Calculated properties

SCAN run on NbAg (space group Cmmm, no. 65) finished: enthalpy of formation = 0.25 eV per atom
PBEsol run on Hf3Co3GeSi2 (space group P-6, no. 174) finished: enthalpy of formation = -0.81 eV per atom
PBE run on HfZr2TiSe8 (space group Amm2, no. 38) (remark: doubtful: it includes the strain energy of another functional's geometry) finished: enthalpy of formation = -1.15 eV per atom
WC run on BaSiN2 (space group P3m1, no. 156) (remark: doubtful: it includes the strain energy of another functional's geometry) finished: enthalpy of formation = -0.37 eV per atom
MACE-MPA-0 (machine-learned potential) run on ScRuZn2 (space group Fm-3m, no. 225) finished: enthalpy of formation = -0.26 eV per atom
r²SCAN+rVV10 run on Ta4WMo3N8 (space group C2/m, no. 12) (remark: doubtful: it includes the strain energy of another functional's geometry) finished: enthalpy of formation = -0.88 eV per atom
LDA run on ScB3N4 (space group Pmm2, no. 25) (remark: doubtful: it includes the strain energy of another functional's geometry) finished: enthalpy of formation = -0.91 eV per atom
PBE run on CuNbO3 (space group R-3c, no. 167) (remark: doubtful: it includes the strain energy of another functional's geometry) finished: enthalpy of formation = -1.89 eV per atom
MACE-MPA-0 (machine-learned potential) run on Li3TaSe2Te2 (space group F-43m, no. 216) finished: enthalpy of formation = -0.89 eV per atom
PBEsol run on Sc3CoB2C2 (space group Imm2, no. 44) finished: enthalpy of formation = -0.39 eV per atom
r²SCAN run on Mg2LaNbO6 (space group Fm-3m, no. 225) (remark: doubtful: it includes the strain energy of another functional's geometry) finished: enthalpy of formation = -2.22 eV per atom
SevenNet-l3i5 (machine-learned potential) run on NaAu2N (space group P4/mmm, no. 123) finished: enthalpy of formation = 0.31 eV per atom
PBE run on Zr3GeO8 (space group I-42m, no. 121) finished: enthalpy of formation = -3.00 eV per atom
LDA run on Cd6S3SeTe2 (space group P3m1, no. 156) (remark: doubtful: it includes the strain energy of another functional's geometry) finished: enthalpy of formation = -0.50 eV per atom
RPBE+D3 run on InBAsBi (space group R3m, no. 160) (remark: doubtful: it includes the strain energy of another functional's geometry) finished: enthalpy of formation = 0.27 eV per atom
r²SCAN run on MnFe3 (space group P4/mmm, no. 123) (remark: doubtful) finished: enthalpy of formation = 0.11 eV per atom